First-principles data

cubic Fe4MnTi (space group F-43m), +1.12% [001]/[110] shear strain | AM05 | magnetic moment: 1.60 μB per atom
TiNiAl (space group P63/mmc), on the lattice of TiPdAl | r²SCAN | magnetic moment: 0.14 μB per atom
tetragonal CoMnRu2 (space group I4/mmm) | GGA-PBEsol (remark: not the ground state) | magnetic moment: 0.19 μB per atom
cubic Cu3LuO12V4 (space group Im-3) | mTASK | magnetic moment: 0.10 μB per atom
rhombohedral Co3Ge2S2 (space group R-3m), +2.25% [0001]/[1-100] shear strain | DFT-LDA | magnetic moment: 0.07 μB per atom
orthorhombic FeIrNbNi (space group Pmmm), ε_biax = -3% in the (001) plane | SCAN+rVV10 | magnetic moment: 0.40 μB per atom
trigonal Cl6Fe2Pb (space group P-31m) | TASK | magnetic moment: 0.89 μB per atom
Sr2NiSeO6 (space group I4/m), on the lattice of Sr2NiTeO6 | HSE | magnetic moment: 0.20 μB per atom
MnPt2Ga (space group Fm-3m) | HSE | magnetic moment: 1.14 μB per atom
Cr4Ge2CN (space group P-3m1), spins alternating (11-20) planes | r²SCAN | magnetic moment: 0.00 μB per atom
orthorhombic Cu2I4Mn (space group Fmm2), with the lattice vectors of Cu2CoI4 | HSE | magnetic moment: 0.00 μB per atom
triclinic F6MnTi (space group P-1), (010) biaxial strain, ε∥ = -3%, ε⊥ = 0 | BLYP | magnetic moment: 0.00 μB per atom
gamma-MnS (space group P63mc), spins up-up-down-down | HSE | magnetic moment: 0.00 μB per atom
tetragonal CuFe2Ta3 (space group P4/mmm) | DFT-LDA | magnetic moment: 0.26 μB per atom
tetragonal CrHf4N4 (space group I4/m), with the lattice vectors of Hf4TiN4 | BLYP | magnetic moment: 0.08 μB per atom
NiAuPd3Ag (space group P-6m2) | PBEsol+SOC | magnetic moment: 0.18 μB per atom